First-principles data

Q: What does DFT-r2SCAN give for MgAl2O4 (Fd-3m) (spinel structure, in tension along [110], other stresses relaxed) (remark: past the first instability in r2SCAN)?
A: The shortest Mg–O bond length at peak stress among bonds present in the unstrained crystal is 1.94 Å, the d_max(Mg–O) at peak stress over pairs that are neighbors at zero strain is 2.45 Å, the shortest Al–O bond length at peak stress among bonds present in the unstrained crystal is 1.75 Å and the d_max(Al–O) at peak stress over pairs that are neighbors at zero strain is 2.27 Å.